{"compound": "amorphous SiO2 film surface with an areal OH density of 4.1/nm²", "system": "reaction O-H* + Hf(NMe2)4 → O-Hf(NMe2)3* + HNMe2 (Hf(NMe2)4 = tetrakis(dimethylamido)hafnium) at a full inhibitor layer of (dimethylamino)dimethyl(octyl)silane (bound by SiMe2(nOct)(NMe2) + H* → SiC10H23* + C2H7N; 2.8 per nm²), supercell area 1.45 nm², p_gas = 10 Pa", "method": "transition-state theory on HSE06-D3(BJ)//r2SCAN+rVV10", "remark": "not checked against measurements; a higher saddle may lie on the way; an unconfirmed saddle; one patch of a glass that a learned potential made; the separated products may be too high; the slab has a lower form; with estimated vibrations", "lg(r_net / s⁻¹) per site, competing pathways excluded, T = 150 °C": -30.7, "lg(r_net / s⁻¹) per site, competing pathways excluded, T = 250 °C": -25.9, "lg(r_net / s⁻¹) per site, competing pathways excluded, T = 350 °C": -22.5}
{"compound": "amorphous HfO2 with 6.7 OH per nm²", "system": "reaction [C4H9S]* + ZnEt2 → Et* + [C4H9S]ZnEt (ZnEt2 = diethylzinc) at a full inhibitor layer of butanethiol (bound by BuSH + OH* → C4H9S* + H2O; 3.3 per nm²), 1.19 nm² cell, gas at 10 Pa", "method": "transition-state theory on ωB97M-V//r2SCAN+rVV10", "remark": "not checked against measurements; from a constrained structure, not a true saddle; in the adsorbed product the ligand only bridges to the surface; one patch of a glass that a learned potential made; the constraint may raise the top; with estimated vibrations", "lg(r_net / s⁻¹) per site, competing pathways excluded, T = 150 °C": -5.0, "lg(r_net / s⁻¹) per site, competing pathways excluded, T = 250 °C": -3.1, "lg(r_net / s⁻¹) per site, competing pathways excluded, T = 350 °C": -1.9}
{"compound": "Ru (0001), bare", "system": "reaction C4H11O3Si* + H2O → Si(nBu)(OH)3 + OH* at a full inhibitor layer of butyltrihydroxysilane (bound by Si(nBu)(OH)3 → SiC4H11O3* + ½ H2; 5.1 per nm²), supercell area 1.57 nm², p_gas = 10 Pa", "method": "transition-state theory on optB88-vdW//r2SCAN+rVV10", "remark": "r2SCAN+rVV10 missed its lab check on layers' densities and losses; a lower path may exist; an upper limit", "log10 of the reaction probability per surface collision at 250 °C": -9.6}
{"compound": "W (110), bare", "system": "reaction CHO2* + H2 → HCOOH + H* at a full inhibitor layer of HCOOH (bound by HCOOH → CHO2* + ½ H2; 7.4 per nm²), supercell area 1.48 nm², p_gas = 10 Pa", "method": "transition-state theory on optB88-vdW//r2SCAN+rVV10", "remark": "r2SCAN+rVV10 missed its lab check on layers' densities and losses; a higher saddle may lie on the way", "activation energy of the reaction from the adsorbed state, from the local Arrhenius slope at 250 °C [eV]": 0.99, "log k (base 10, k in s⁻¹) for the surface reaction from the adsorbed state at 250 °C": 2.1, "log10 kr (reverse reaction, kr in s⁻¹) at 250 °C": 12.9, "log10 of the reaction probability per surface collision at 250 °C": -16.7}